Within the study of adsorption in the RPA (on RPBE's orbitals and structures), the Sr<sub>2</sub>PtGa(0001) surface (space group R3m) is found to have an energy of on-top CO relative to the most favourable alternative site in the random-phase approximation of 0.20 eV. Within r2SCAN, a neutral S-site vacancy (V<sub>S</sub>) in Mg<sub>4</sub>SiS<sub>6</sub> (space group Cc) (S-rich limit) is found to have a formation enthalpy of 2.87 eV. Within r2SCAN, TiNb<sub>2</sub>O<sub>7</sub> (space group P1) is found to have a G of 67 GPa and a Young modulus of 177 GPa. Ta<sub>6</sub>Nb<sub>3</sub>Mo (space group P2<sub>1</sub>/m) was studied in RPBE, where its DFT-RPBE adsorption energy E<sub>ads</sub> of H equals -0.891 eV. Within r2SCAN, the MgZn<sub>15</sub>Ge<sub>16</sub>As<sub>8</sub>P<sub>24</sub>(11-2) surface (space group P1) is found to have a surface formation energy of 0.88 J/m^2. Within r2SCAN+rVV10, Ba<sub>2</sub>PtSn<sub>6</sub> (space group Amm2) is found to have a volume per atom of 30.6 A^3/atom. Sc<sub>6</sub>IrTe<sub>2</sub> (space group P-62m) was studied in r2SCAN, where its calculated density equals 5.98 g cm⁻³, its E<sub>hull</sub> (compound itself excluded from the hull) equals 8 meV per atom, its cohesive energy (E<sub>coh</sub>) equals 4.89 eV/atom and its DOS at the Fermi level equals 0.93 per eV per atom. Sm<sub>3</sub>SbO<sub>7</sub> (space group Cmcm) was studied in r2SCAN, of the electrons alone, at long wavelengths, where its refraction index equals 2.016 and its optical birefringence equals 0.009. Ti<sub>2</sub>Nb<sub>3</sub>Mo<sub>4</sub> (space group I4/mmm) was studied in r2SCAN, where its E<sub>form</sub> equals -0.07 eV/atom. Within r2SCAN, a neutral N vacancy in Ti4GaN2 (space group Cmcm) is found to have a net moment change per monovacancy (ΔM<sub>vac</sub>) of 0.00 μ_B. Within r2SCAN+rVV10, Hg<sub>2</sub>Ge<sub>2</sub>As<sub>3</sub>P (space group C2) is found to have a calculated density of 6.86 g cm⁻³, an E<sub>hull</sub> (compound itself excluded from the hull) of 44 meV per atom, a cohesive energy (E<sub>coh</sub>) of 2.78 eV/atom and a DOS at the Fermi level of 0.00 per eV per atom. The (10-11) surface of ZrSb (space group P63/mmc) was studied in r2SCAN, where its surface formation energy equals 1.04 J/m^2.